{"formula": "C₅NNb₆ (101̄0) surface", "sg": "P3̄1m", "case": "film thickness 13.8 Å", "xc": "DFT (LDA)", "remark": "doubtful: it includes the strain energy of another functional's geometry", "surface energy σ [J m⁻²]": 3.92}
{"formula": "BaPt2In", "sg": "R-3m", "case": "(11-20) surface, 9.3 Å film", "xc": "AM05", "E_vac − EF [eV]": 3.13}
{"formula": "Ti4CuZn", "case": "(110) film, about 10 Å thick, with Ni for the outermost Cu", "xc": "DFT-r2SCAN", "remark": "doubtful: the cells may be in different spin or electronic states, so their differences needn't come from the stated change", "E_vac − EF [eV]": 3.94}
{"formula": "iodine (I)", "sg": "P2/c", "case": "Iᵢ⁰ defect, pure-element reservoirs, 32-atom supercell", "xc": "HISS", "remark": "doubtful: it includes the strain energy of another functional's geometry", "defect formation energy [eV]": 2.01}
{"formula": "AsCu₂Ga₆P₃Te₄", "sg": "Fmm2", "xc": "PET-MAD-S 1.6+D3(BJ) (machine-learned potential)", "bulk modulus [GPa]": 64}
{"formula": "AuZn₅", "sg": "P6̄2m", "case": "Al_Zn defect (next to 3 Au and 9 Zn), x_Al = 6.67%", "xc": "DFT-PBEsol", "electronic DOS in a window of about ±0.4 eV centered on the Fermi energy [states/eV per atom]": 0.199}
{"formula": "Ge₂Hg₅Ni₈Zn", "sg": "Amm2", "xc": "DFT-PBEsol", "atomic volume [Å³ per atom]": 13.9}
{"formula": "SrMgNiGa", "sg": "R3m", "xc": "DFT-PBEsol", "bulk modulus [GPa]": 43}
{"formula": "ordered Mg₀.₅Cd₀.₅Se", "sg": "Cm", "case": "Ag_Cd defect (site 2 of 2), 1-in-8 replacement", "xc": "BLYP+D3(BJ)", "remark": "doubtful: the moment doesn't fit the electron count, so bands are partly filled on this k-mesh", "theoretical largest Eg near the Fermi energy [eV]": 1.419, "theoretical E_LUMO − E_HOMO [eV]": 0.000}
{"formula": "nickel monoboride (NiB)", "sg": "I4₁/amd", "case": "(110) slab, film thickness 6.2 Å", "xc": "r2SCAN+rVV10", "surface energy σ [J m⁻²]": 1.88}
{"formula": "Cd₇PbS₈", "sg": "Amm2", "case": "As_S defect (site 3 of 4), x_As = 12.5%", "xc": "DFT-PBEsol", "theoretical E_LUMO − E_HOMO [eV]": 0.000, "theoretical largest Eg near the Fermi energy [eV]": 0.203}
{"formula": "Pt4S3Te5", "sg": "P3m1", "case": "neutral S vacancy (site 2 of 3), 36-atom cell", "xc": "optB88-vdW", "electronic DOS in a window of about ±0.4 eV centered on the Fermi energy [states/eV per atom]": 0.388}
{"formula": "In5Al", "sg": "Fmmm", "xc": "N12", "electronic DOS in a window of about ±0.4 eV centered on the Fermi energy [states/eV per atom]": 0.447}
{"formula": "Zr7C2N5", "sg": "P-1", "xc": "SOGGA", "electronic DOS in a window of about ±0.4 eV centered on the Fermi energy [states/eV per atom]": 0.297}
{"formula": "HgMg₂S₄Zn (100) surface", "sg": "I4̄2m", "case": "film thickness 8.5 Å", "xc": "DFT-HSE06", "theoretical band gap [eV]": 2.67}
{"formula": "SnGe4Se4Te", "sg": "R3m", "xc": "DFT-r2SCAN", "theoretical minimum vertical band gap [eV]": 0.596}